First-principles data

When KNaCaSn (space group F-43m) is calculated with r2SCAN + SOC, the valence-band ΔSO is 0.31 eV, the valence-band spin splitting Δv is 0.00 meV and the energy separation of the spin-split conduction bands is 0.00 meV. We ran r2SCAN+rVV10 on Sr3Ca5Te8 (space group R-3m) and found that its electron effective mass m* is 0.39 m₀.